Calculated properties

crystal & symmetry & case & theory & remark & result \\
\hline
bare α-Al₂O₃(11̄02) slab & - & ordered monolayer of the thiol C8H18S (R-SH → RS* + H*, R = octyl, H* on a surface anion), coverage 2.74 molecules nm⁻², 2 per surface cell & optB88-vdW on rev-vdW-DF2 geometries & not checked against measurements & reaction energy per molecule relative to the uncoated surface and gas-phase molecules (negative = favorable) -2.23 eV \\
HfO₂(1̄11) (monoclinic, clean surface) & - & band of the antisymmetric Hf-O stretch of O bonded to four Hf (mixed with the antisymmetric Hf-O stretch of O bonded to three Hf; one mode per cell) at the reacting site after the step HfCl4 → HfCl3* + Cl*, 1.3 nm² per periodic cell & PBEsol & not checked against measurements; the product may have lower forms; less sure, as it couples to atoms that were held; rough, from few k-points & IR intensity per cell summed over both in-plane directions 430 km/mol \\
alpha-quartz SiO2 & P3221 & Al on Si's site next to interstitial H, in its lowest form at each charge & HSE06 & not checked against measurements & lowest eigenvalue of the elastic dipole tensor in charge state 0 (positive for lattice expansion) 0.9 eV; median of the three elastic dipole tensor eigenvalues for the defect with charge 0 (positive when the crystal tends to expand) 2.2 eV; highest principal component of the elastic dipole tensor, P_max (charge state 0, positive for expansion of the host) 4.2 eV \\